VMnCrAlO6 in R3, no. 146 by PET-OMat-S (machine-learned potential) (remark: doubtful: the cell and its end members may not have kept one structure) -> ΔE_mix vs. R3 VCr2AlO6 and R3 VMn2AlO6 -10.64 meV per atom